Within DFT (PBEsol), Ar substituting for Mo at a ⟨100⟩ edge dislocation in Mo [Im-3m] (Burgers vector b = ⟨100⟩, ξ = ⟨011⟩, glide on (011), linear defect density of 1 per 8.9 Å) is found to have a bulk value of the shortest Ar bond length of 2.73 angstrom and a net charge on the argon atom from Löwdin population analysis, in the bulk of 0.43 e.